Calculated properties

Li2Fe2Ru2O9 [No. 158]; r²SCAN; shear modulus μ: 88 GPa; Young's modulus (Y): 224 GPa
C14 ScFe2 [P63/mmc]; r²SCAN; shear modulus μ: 54 GPa; Young's modulus (Y): 139 GPa
FeB-type manganese monoboride [No. 62]; r²SCAN; shear modulus μ: 194 GPa; Young's modulus (Y): 471 GPa
KCuNiF6 [No. 216]; r²SCAN+U; shear modulus μ: 53 GPa; Young's modulus (Y): 135 GPa
NaTaO2 [No. 194]; r²SCAN; shear modulus μ: 119 GPa; Young's modulus (Y): 291 GPa
ScFeSi [P-62m]; r²SCAN; shear modulus μ: 77 GPa; Young's modulus (Y): 189 GPa
FePd6Au [P4/mmm]; r²SCAN; shear modulus μ: 56 GPa; Young's modulus (Y): 152 GPa
MnFeN2 [P-4m2]; r²SCAN; shear modulus μ: 52 GPa; Young's modulus (Y): 141 GPa
Cs2CoO3 [No. 64]; r²SCAN; shear modulus μ: 15 GPa; Young's modulus (Y): 38 GPa
Cs2Cd3Te4 [No. 72]; r²SCAN+rVV10; shear modulus μ: 10 GPa; Young's modulus (Y): 26 GPa
Y2Mn3Si [No. 166]; r²SCAN; shear modulus μ: 52 GPa; Young's modulus (Y): 124 GPa
La2Ru2RhGe [No. 12]; r²SCAN; shear modulus μ: 39.3 GPa; Young's modulus (Y): 107 GPa
TaNi3CuZn2Ga [P4/nmm]; r²SCAN; shear modulus μ: 52.7 GPa; Young's modulus (Y): 144 GPa
LiMnFeO3 [No. 8]; r²SCAN+U; shear modulus μ: 35 GPa; Young's modulus (Y): 94 GPa
Sr7Al2Ti4V2As2O17 [I4/mmm]; r²SCAN; shear modulus μ: 96 GPa; Young's modulus (Y): 233 GPa
Hf3W3Tc3Zn [No. 99]; r²SCAN; shear modulus μ: 101 GPa; Young's modulus (Y): 260 GPa
LuFe2GeC [No. 63]; r²SCAN; shear modulus μ: 76 GPa; Young's modulus (Y): 194 GPa
ZnMoN2 [R3m]; r²SCAN; shear modulus μ: 112 GPa; Young's modulus (Y): 295 GPa
Mn6CoIr [No. 139]; r²SCAN; shear modulus μ: 69 GPa; Young's modulus (Y): 172 GPa
chromium disilicide [No. 139]; r²SCAN; shear modulus μ: 191.3 GPa; Young's modulus (Y): 442 GPa [observed: CrSi2 (P6222): shear modulus = 147 GPa, Young's modulus = 347 GPa]
CaSi2O5 [Pbam]; r²SCAN; shear modulus μ: 126 GPa; Young's modulus (Y): 314 GPa
dolomite-type barium titanium borate [No. 148]; r²SCAN+rVV10; shear modulus μ: 49 GPa; Young's modulus (Y): 129 GPa
Mg3W7N12 [No. 162]; r²SCAN; shear modulus μ: 212 GPa; Young's modulus (Y): 508 GPa
Mg3Fe9O15N [No. 160]; r²SCAN; shear modulus μ: 76 GPa; Young's modulus (Y): 200 GPa
ZrTi2Cr3Ge3 [No. 38]; r²SCAN; shear modulus μ: 88 GPa; Young's modulus (Y): 212 GPa
LiHgBi [No. 216]; r²SCAN+rVV10; shear modulus μ: 12 GPa; Young's modulus (Y): 33 GPa
Mn6Si2B [P-62m]; r²SCAN; shear modulus μ: 104 GPa; Young's modulus (Y): 248 GPa
ZnGaTe2I [Cm]; r²SCAN+rVV10; shear modulus μ: 16 GPa; Young's modulus (Y): 40 GPa
TaMn2Fe6 [No. 141]; r²SCAN; shear modulus μ: 92 GPa; Young's modulus (Y): 234 GPa
LiNbCrB6 [P63/mmc], no spin; r²SCAN; shear modulus μ: 233 GPa; Young's modulus (Y): 531 GPa
Co9S8 [Fm-3m]; r²SCAN; shear modulus μ: 72 GPa; Young's modulus (Y): 179 GPa
SrSc2O4 [Pnma]; r²SCAN; shear modulus μ: 90 GPa; Young's modulus (Y): 227 GPa